DFT results

We ran HSE06-D3(BJ)//r²SCAN+rVV10 on the etch step (*N)2(*NH)SiH + H2O(g) → (*N)2(*NH)Si(OH) + H2(g) (H2O replacing H) on Si-H/NH-terminated β-Si<sub>3</sub>N<sub>4</sub>(0001) at 6.0 and 6.0 nm⁻² respectively (1.50 nm² cell) and found that its vacuum-aligned lowest unoccupied level of the product slab, free of gaseous products is -0.78 eV.

We ran HSE06-D3(BJ)//r²SCAN+rVV10 on the etch step (*GeH)(*Si)2Si(OH) + HBr(g) → (*GeH)(*Si)2SiBr + H2O(g) (HBr replacing OH) on dimer-reconstructed (100) face of Si<sub>0.5</sub>Ge<sub>0.5</sub> with OH bound to each dimer's silicon atom and H to its germanium partner, alternating sides along the row (at the Si that starts bonded to O at 1.66, Si at 2.35, Si at 2.36 and Ge at 2.47 Å, whose 1.66 Å bond breaks, 1.22 nm² cell) (remark: its k-points omit Γ, so the gap may be too wide; one random arrangement of the alloy) and found that its vacuum-aligned lowest unoccupied level of the product slab, free of gaseous products is -3.30 eV.